DFT results

crystal	symmetry	theory	min. optical phonon freq. at Γ (imag. as negative) [cm^-1]
Mg4AlSn	P4/mmm	DFT (PBEsol)	96.74
GaLa3Si	P2_1/m	DFT (PBEsol)	-28.54
Nb3IrPt2	P4/mmm	PET-OMAD-S (machine-learned potential)	71.21
Zn3Pd2PtZr3	P-62m	PET-OMat-S (machine-learned potential)	83.32
Mo6WTa2	C2/m	PET-OMAD-S (machine-learned potential)	129.8
Pd2W	Immm	DFT (PBEsol)	121.9
BiScSb2Se6	Cm	rVV10	43.69
MnWTa2	Pmma	MACE-MPA-0 (machine-learned potential)	89.30
Ni4AgAl5	P4/mmm	MACE-MPA-0 (machine-learned potential)	46.69
GaPt2La	P6_3/mmc	DFT (PBEsol)	46.23
MoTi3C3N	R3m	PET-OMat-S (machine-learned potential)	121.2
Cu2HgSiS4	I-42m	DFT (PBEsol)	44.35
CoZr2Ge	P2_1/m	DFT (PBEsol)	95.27
In2CdCu2Se5	Cm	SevenNet-l3i5 (machine-learned potential)	36.38
TiZrMgO5	C2/m	SevenNet-l3i5 (machine-learned potential)	23.69
FeNaO6I	P312	PET-OMat-S (machine-learned potential)	116.8
V2Fe	P-3m1	DFT (PBEsol)	240.7
AlGaAg2Y	P4/nmm	DFT (PBEsol)	58.07
CoPdNi3	Cm	DFT (PBEsol)	140.0
Ga2In3P5	I-4m2	PET-OMAD-S (machine-learned potential)	53.57
Ga4Ba3Si2	C2/m	DFT (PBEsol)	51.50
SnIn2Ti5	I4/mmm	SevenNet-0 (machine-learned potential)	74.29
Co3Rh2Ru2	R3m	DFT (PBEsol)	63.03
AlIn4P5	I-4m2	DFT-LDA	55.33
SnRu2Mg2	P4/mbm	DFT (PBEsol)	78.43
BiSnCu2	P-3m1	DFT (PBEsol)	58.31
MnFeB3	Cmcm	MACE-MPA-0 (machine-learned potential)	133.1
IrCo2NiGa4	R-3m	PET-OMat-S (machine-learned potential)	76.11
Al3NbTi2	Cmmm	PET-OMat-S (machine-learned potential)	205.7
CoCu2	P-6m2	DFT (PBEsol)	59.83
TaVSi	Pnma	DFT (PBEsol)	103.7
Cd4ZnO5	R3m	DFT (PBEsol)	27.04